Calculated properties

[r²SCAN] Mg3Zn5S8 [Pm]: mean distance from the S site to its 4 nearest neighbours = 2.378 Å
[GGA-PBEsol] ordered Hf0.8Zr0.2S2 [C2/m, monoclinic]: mean distance from the S site to its 4 nearest neighbours = 2.673 Å
[r²SCAN] MgCd2HgS4 [Cm, monoclinic]: mean distance from the S site to its 4 nearest neighbours = 2.530 Å
[GGA-PBEsol] silver aluminum disulfide [Pm, monoclinic]: mean distance from the S site to its 4 nearest neighbours = 2.453 Å
[GGA-PBE] ordered Hf0.25Zr0.75S2 [C2/m, monoclinic]: mean distance from the S site to its 4 nearest neighbours = 2.714 Å